Calculated properties

Task: estimate the PBEsol result for the (110) facet of FeSbV [F-43m] (film 10.1 angstroms in thickness) (remark: doubtful).
Answer: nearest-neighbor distance averaged over all atoms 2.370 Å, distance between the top and bottom atomic planes of the slab 8.557 Å and shortest interatomic distance 2.212 Å

Q: What does PBE give for the (11-20) facet of CoFeNi [P3m1] (film 8.0 angstroms in thickness)?
A: The nearest-neighbor distance averaged over all atoms is 2.394 Å, the distance between the top and bottom atomic planes of the slab is 6.028 Å and the shortest interatomic distance is 2.364 Å.